DFT results

r2SCAN meta-GGA run on Ar at the Σ13 (510)[001] STGB in bcc Mo, solute on the most highly compressed Mo site, 0.76 nm² of boundary per solute atom (remark: this method missed its lab check) finished: segregation energy from a substitutional site in bulk Mo (negative if bound) = -0.46 eV